Computed values

Compound & Symmetry & Case & Functional & Remark & Theoretical energy band gap [eV] & experimental value \\
\hline
CH$_{4}$N$_{2}$S & P2$_{1}$/c & at p = 8 GPa & HSE06+D3 & doubtful: two programs disagree under rVV10 & 4.78 & - \\
tetradymite-type Bi$_{2}$Te$_{2}$Se & - & +4.5% [11$\bar{2}$0] uniaxial strain, lateral dimensions fixed & PBE0 & - & 1.06 & unstrained Bi2Te2Se (R-3m): band gap = 0.3 eV \\